Calculations on CuFeSe2 (P-4m2) with HSE06 (remark: not the ground state; doubtful: it includes the strain energy of another functional's geometry) yield a heat of formation of -0.36 eV/atom.

Calculations on tetragonal BaRuAs (P4/nmm) (in the BaRuP lattice) with HSE06 (remark: without LO-TO splitting) yield a highest phonon wavenumber at q = 0 (without LO–TO splitting) of 298 cm-1.

With r2SCAN, we obtain for cubic AgBC4N4 (P-43m) (+2.25% axial strain in the [111] direction) an average volume per atom of 19.0 Å^3/atom.

Calculations on orthorhombic Rb2PdOSe (Imm2) (strained +1.8% in shear between [010] and [001]) with BLYP yield a total energy per atom referenced to zero strain of 0.079 meV atom⁻¹ and a σ_shear of 0.065 GPa.

Calculations on orthorhombic Lu2Zn2Al4SiGe (Amm2) with PET-OMat-S (machine-learned potential) yield a heat of formation of -0.28 eV/atom.

With r2SCAN+SOC, we obtain for monoclinic PbZn3TeSe2S (Pm) a harmonic average of the effective mass of holes over crystal directions of 0.588 m0 and a PbZn3TeSe3–PbZn3TeS3 mixing energy (Pm endmembers as reference) of -10.20 meV atom⁻¹.

Calculations on In6LuScO2 (Fm-3m) with HSEsol yield an average volume per atom of 20.6 Å^3/atom.

Calculations on orthorhombic La2BiSb2 (Immm) with HSE06 yield a lowest q = 0 optical phonon frequency ν_opt (minus sign if imaginary) of 57.61 cm-1.

Calculations on orthorhombic LuTaN2O (Pmc21) with PBEsol yield a lowest q = 0 optical phonon frequency ν_opt (minus sign if imaginary) of 73.22 cm-1, an average ε_∞ of 8.781 and a mean long-wavelength refractive index of 2.963.

With rVV10, we obtain for ε-Hf3N2 (remark: without LO-TO splitting) a highest phonon wavenumber at q = 0 (without LO–TO splitting) of 490 cm-1.

With r2SCAN, we obtain for trigonal Ga3AlP2Sb2 (P3m1) (-2% axial strain in the [11-20] direction) a lowest q = 0 optical phonon frequency ν_opt (minus sign if imaginary) of 42.61 cm-1.

With PET-OMat-S (machine-learned potential), we obtain for Pb2Sn2SSe3 (Pmm2) (+0.75% uniaxial strain along [010]) a lowest q = 0 optical phonon frequency ν_opt (minus sign if imaginary) of -94.35 cm-1.

Calculations on orthorhombic TiAu4Al (Cmmm) with r2SCAN+SOC yield an average volume per atom of 16.4 Å^3/atom.

With PBEsol, we obtain for triclinic Zr3CuAu2Ga3Sn3 (P-1) ((010) in-plane biaxial strain of -1%) a near-Fermi-level density of states (DOS, window half-width ≈ 0.4 eV) of 0.409 states/eV per atom, a total energy per atom referenced to zero strain of 2.050 meV atom⁻¹ and an avg. in-plane stress (+ = tension) of -1.833 GPa.

Calculations on orthorhombic Cs4BiAsSb4 (Fmm2) with r2SCAN-L (remark: doubtful: it includes the strain energy of another functional's geometry) yield a heat of formation of -0.49 eV/atom.

Calculations on tetragonal Mg2Sc2Cu3Zn (P-4m2) with LDA yield an average volume per atom of 15.1 Å^3/atom.